Ca5Al2P6 (Pbam), P vacancy, site 4h at 0.01 0.41 0.5 by HSE06 hybrid DFT (remark: further charges may be stable) → E(0/+1) - E_VBM 0.71 eV, E_CBM - E(0/+1) 0.48 eV, E(−1/0) - E_VBM 0.99 eV, E_CBM - E(−1/0) 0.20 eV
Na₃O₃Sb (I4̄3m, no. 217), Oᵢ by r2SCAN with HSE06 band edges → E(−2/−1) - E_VBM 3.20 eV, E_CBM - E(−2/−1) 0.88 eV
MgSb₂Sr₂ (Cmc2₁, no. 36), Hᵢ by r2SCAN+rVV10 with HSE06 band edges → E(−1/+1) - E_VBM 0.56 eV, E_CBM - E(−1/+1) 0.80 eV
AlN, Sc_Al-Sc_Al complex by HSE06 hybrid DFT → E(−1/0) - E_VBM 5.23 eV, E_CBM - E(−1/0) 0.37 eV